DFT results

compound; symmetry; functional; result
WBO₄; I4̄; BLYP; density of states within about 0.2 eV of the Fermi level 0.708 states/eV per atom
AgNb; P4/nmm; DFT-PBEsol; volume 17 Å³/atom
Zn₆S₃SeTe₂; Cm; DFT-PBEsol; formation energy -0.6 eV/atom
Al₄Mo₃; I4/mmm; SCAN; density of states within about 0.2 eV of the Fermi level 0.630 states/eV per atom